Computed values

r²SCAN + Landauer transport predicts that interstitial C at the asymmetric 33.6° grain boundary (-2 -13 5)/(-3 -3 2) (Σ33) in bcc Mo (site ranked 1 of 76 from the most stable by a learned potential, 0.72 solute atoms per nm²) (remark: this method missed its lab check on pure metals' clean boundaries) has a specific resistance added to the clean boundary's of 0.042 fΩ m², a specific resistance of 0.880 fΩ m², a mean electron reflection probability (incident from the (-2 -13 5) grain) of 52.0 %, a mean electron reflection probability (incident from the (-3 -3 2) grain) of 51.3 % and a Landauer conductance per area of 0.5871 ×10¹⁵ S/m².